Computed values

According to rSCAN, SnSi4C (Imm2) has a density of states N(E) averaged over approximately EF ± 0.2 eV of 0.113 states/eV per atom.